Simulation summary

SrRh2Sb2 (I4/mmm, tetragonal)
functional: r²SCAN
C_abs/V of a small sphere in water (400–700 nm): 22 μm²/μm³
C_abs/V of a small sphere in water (700–1350 nm): 7.7 μm²/μm³

C3H7CdCl2NO2 (Pna21, orthorhombic)
functional: r²SCAN+rVV10
energy above the convex hull: 87 meV/atom
cohesive energy E_c: 4.08 eV/atom
D_calc: 2.67 g/cc

Mg2Ag3Zn2 (C2/m, monoclinic)
functional: r²SCAN
imaginary part of the dielectric constant due to interband transitions at 3 eV: 9.1
imaginary part of the dielectric constant due to interband transitions at 5 eV: 2.4

LiCe2Ir4Si3 (P-4m2, tetragonal)
functional: r²SCAN
5d-projected local density of states at the Fermi level per eV per cerium atom: 0.76
4f-projected local density of states at the Fermi level per eV per cerium atom: 2.30
5d-projected local density of states at the Fermi level per eV per iridium atom: 0.39
3p-projected local density of states at the Fermi level per eV per silicon atom: 0.47

Ba2Mn3As2O2 (I4/mmm, tetragonal)
functional: r²SCAN
d ln μ/d ln V of the magnetic moment μ: 0.24
bulk modulus −V(∂P/∂V): 63.2 GPa

Cs3LaPu2S6 (C2/m)
functional: r²SCAN+rVV10
energy above the convex hull: 3 meV/atom
cohesive energy E_c: 4.73 eV/atom
D_calc: 5.46 g/cc
heat of formation with spin-orbit effects included: -2.020 eV/atom

Ba3Sc2O6 (I4/mmm, tetragonal)
functional: r²SCAN
VB1–VB2 splitting: 0.01 eV

ScHf3Zr3 (P63/m)
functional: r²SCAN
shortest Hf–Hf distance: 3.13 angstrom
minimum hafnium–zirconium bond distance d_min: 3.14 angstrom
minimum scandium–zirconium bond distance d_min: 3.17 angstrom